formula  case  functional  remark  reaction energy E_r for occupying the vacant O site from ½N2 (charge state going from 0 to -1, electron chemical potential at the CBM, negative if downhill) [eV]  reaction energy E_r for occupying the vacant O site from ½N2 (charge state going from +2 to -1, electron chemical potential at the CBM, negative if downhill) [eV]
N_O defect in melt-quenched amorphous InGaZnO4 (quench rate: 3 K/ps)  at an O site originally bonded to Ga at 1.85 Å, Zn at 2.03 Å, Zn at 2.07 Å, Zn at 2.09 Å  HSE06  a learned potential made the glass; not checked against measurements, and a related check on crystals missed; one site in one model  -0.37  0.01